## intermetallic Ba3In2Al3(0001) (space group P63/mmc), outermost layer half a layer of Ba, subsurface In
DFT (r2SCAN) results
E_surf: 0.4 J m-2

## silver gallium aluminum oxide (Ag2GaAlO4) (space group P-3m1), H_i defect, host decomposition products as atomic reservoirs
r²SCAN with HSE06 band edges results
remark: further charges may be stable
defect formation energy at the valence band maximum (q = +1): 0.49 eV
defect formation energy at the valence band maximum (q = 0): 2.85 eV
defect formation energy at the valence band maximum (q = -1): 5.10 eV

## Ba3ZnTiWO9 (space group P63mc), (11-20) surface, ending in 2 O over O
DFT (r2SCAN) results
offset of occupied surface levels above the VB edge: 0.18 eV
isotropic surface stress f (tensile positive): 0.2 N/m

## Cu(OH)F(010) (space group P21/c), outermost layer OH, subsurface CuF, from the bulk band edges
r²SCAN+rVV10 results
E_vac − E_CBM: 4.9 eV

## intermetallic TlBi2(10-10) (space group P6/mmm), outermost layer Bi, subsurface Bi
r²SCAN+rVV10 results
workfunction: 4.3 eV

## FeTi2O2(PO4)2 (space group P21/c), V_O^0 defect, 4e (0.06, 0.75, 0.91), O-rich environment
r²SCAN+U results
formation energy E_f: 4.9 eV

## FeVO4 (space group Cmcm), (010) surface, ending in half a plane of Fe over 2 O, from the bulk band edges
r²SCAN+U results
VBM depth below vacuum: 8.4 eV

## wurtzite AlN (space group P63mc), (Zn_Al–H_i) defect complex
hybrid DFT (HSE06) results
metastable (0/-) CTL above the VBM: 5.27 eV
metastable (0/-) CTL below the CBM: 0.33 eV
metastable (-/2-) CTL above the VBM: 2.88 eV
metastable (-/2-) CTL below the CBM: 2.72 eV

## terbium gold silicide (TbAu2Si2) (space group I4/mmm), (101)-oriented surface, outermost layer half a layer of Tb, subsurface Au
DFT (r2SCAN) results
outward displacement of the outermost Tb atoms relative to the slab centre: -0.40 Å

## calcium nickel silicide (CaNi5Si2) (space group Immm), (100)-oriented surface, outermost layer CaNi5Si2, subsurface CaNi5Si2
DFT (r2SCAN) results
workfunction: 4.0 eV

## B3 AlAs, V_As^0 defect, As-rich limit
DFT (r2SCAN) results
formation energy E_f: 4.8 eV

## GaGeAsS(0001) (space group P3m1), outermost layer S, subsurface Ga, from the bulk band edges
hybrid DFT (HSE06) results
E_vac − E_CBM: 3.6 eV

## Al3O3N (space group Pnma), (100) surface, ending in half a plane of Al2O2 over AlON
DFT (r2SCAN) results
outward displacement of the outermost Al atoms relative to the slab centre: -0.30 Å

## o-HfO2 (space group Pca21), (Sr_Hf–Ti_Hf) defect complex
PBE0 results
remark: the host may rearrange around Sr_Hf–Ti_Hf(+1); the host may rearrange around Sr_Hf–Ti_Hf(0)
(+/0) CTL above the VBM: 1.03 eV

## cassiterite (SnO2), (Sb_Sn–V_Sn) defect complex
DFT (r2SCAN) results
remark: Sb_Sn–v_Sn(+1) can rearrange into a lower defect; the host may rearrange around Sb_Sn–v_Sn(+1); the host may rearrange around Sb_Sn–v_Sn(0); Sb_Sn–v_Sn can rearrange into a lower defect
(+/0) CTL above the VBM: 0.68 eV

## In(SeO3)(OH) (space group P-1), (011)-oriented surface, outermost layer SeO (out of SeO2), subsurface O, O (out of SeO2) and InO
DFT (r2SCAN) results
outward displacement of the outermost Se atoms relative to the slab centre: -0.01 Å
outward displacement of the outermost O atoms relative to the slab centre: -0.15 Å